First-principles data

[PET-MAD-S 1.6 (machine-learned potential)] Li4K2AsSb (space group Pmm2): Hill-averaged shear modulus GH = 14.82 GPa, polycrystalline Young's modulus (Hill) = 35.98 GPa, ν (Hill average) = 0.214, longitudinal sound velocity vl (polycrystalline) = 4.034 km s⁻¹, polycrystalline shear wave velocity = 2.433 km s⁻¹, θD^el = 273.5 K
[MACE-MPA-0 (machine-learned potential)] GaInLi2S4 (space group I-4): Hill-averaged shear modulus GH = 21.79 GPa, polycrystalline Young's modulus (Hill) = 55.56 GPa, elastic stiffness coefficient c11 = 59.45 GPa, elastic stiffness coefficient c12 = 27.21 GPa, elastic stiffness coefficient c13 = 34.93 GPa, elastic stiffness coefficient c33 = 58.23 GPa
[PET-OMat-S (machine-learned potential)] Mg2GaPN4 (space group Pmn21): Hill-averaged shear modulus GH = 87.87 GPa, polycrystalline Young's modulus (Hill) = 221.0 GPa, ν (Hill average) = 0.257, longitudinal sound velocity vl (polycrystalline) = 8.437 km s⁻¹, polycrystalline shear wave velocity = 4.822 km s⁻¹, θD^el = 711.3 K
[WC] Na2MgH4 (space group I4/mmm): Hill-averaged shear modulus GH = 23.75 GPa, polycrystalline Young's modulus (Hill) = 57.04 GPa, elastic stiffness coefficient c11 = 62.49 GPa, elastic stiffness coefficient c12 = 13.17 GPa, elastic stiffness coefficient c13 = 18.62 GPa
[PET-OMat-S (machine-learned potential)] V2HfC2N (space group P3m1): Hill-averaged shear modulus GH = 160.3 GPa, polycrystalline Young's modulus (Hill) = 396.0 GPa, elastic stiffness coefficient c11 = 455.5 GPa, elastic stiffness coefficient c12 = 143.1 GPa, elastic stiffness coefficient c13 = 147.1 GPa, elastic stiffness coefficient c33 = 456.4 GPa
[PET-OMAD-S (machine-learned potential)] Nb3TiC2Sn2 (space group P3m1): Hill-averaged shear modulus GH = 77.90 GPa, polycrystalline Young's modulus (Hill) = 199.1 GPa, elastic stiffness coefficient c11 = 238.0 GPa, elastic stiffness coefficient c12 = 91.82 GPa, elastic stiffness coefficient c13 = 112.7 GPa, elastic stiffness coefficient c33 = 236.2 GPa
[SevenNet-0 (machine-learned potential)] HfY2LaO (space group P4/mmm) (remark: doubtful: it relaxed to a cell whose proportions differ from the given one's by over 8%): Hill-averaged shear modulus GH = 19.32 GPa, polycrystalline Young's modulus (Hill) = 52.58 GPa, elastic stiffness coefficient c11 = 86.97 GPa, elastic stiffness coefficient c12 = 48.48 GPa, elastic stiffness coefficient c13 = 50.69 GPa, elastic stiffness coefficient c33 = 93.07 GPa
[SevenNet-l3i5 (machine-learned potential)] AlCuHf (space group P4/nmm): Hill-averaged shear modulus GH = 33.41 GPa, polycrystalline Young's modulus (Hill) = 92.19 GPa, elastic stiffness coefficient c11 = 144.7 GPa, elastic stiffness coefficient c12 = 103.2 GPa, elastic stiffness coefficient c13 = 117.0 GPa, elastic stiffness coefficient c33 = 222.9 GPa
[PET-OMat-S (machine-learned potential)] Gd3PdRh5In3 (space group Imm2) (remark: doubtful: the cell is unstable against strain in DFT): Hill-averaged shear modulus GH = 30.78 GPa, polycrystalline Young's modulus (Hill) = 84.92 GPa, ν (Hill average) = 0.379, longitudinal sound velocity vl (polycrystalline) = 3.884 km s⁻¹, polycrystalline shear wave velocity = 1.712 km s⁻¹, θD^el = 215.9 K
[PET-MAD-S 1.6 (machine-learned potential)] Nb2Zr (space group Cmcm): Hill-averaged shear modulus GH = 19.06 GPa, polycrystalline Young's modulus (Hill) = 53.90 GPa, ν (Hill average) = 0.414, longitudinal sound velocity vl (polycrystalline) = 4.104 km s⁻¹, polycrystalline shear wave velocity = 1.572 km s⁻¹, θD^el = 195.9 K
[PET-OMAD-S (machine-learned potential)] ZrGaIn2 (space group I4/mmm): Hill-averaged shear modulus GH = 58.61 GPa, polycrystalline Young's modulus (Hill) = 144.5 GPa, elastic stiffness coefficient c11 = 159.4 GPa, elastic stiffness coefficient c12 = 84.94 GPa, elastic stiffness coefficient c13 = 39.21 GPa, elastic stiffness coefficient c33 = 168.8 GPa
[PET-OMat-S (machine-learned potential)] Al2AgTa (space group P4/mmm): Hill-averaged shear modulus GH = 28.94 GPa, polycrystalline Young's modulus (Hill) = 80.26 GPa, elastic stiffness coefficient c11 = 243.2 GPa, elastic stiffness coefficient c12 = 50.74 GPa, elastic stiffness coefficient c13 = 82.87 GPa, elastic stiffness coefficient c33 = 153.0 GPa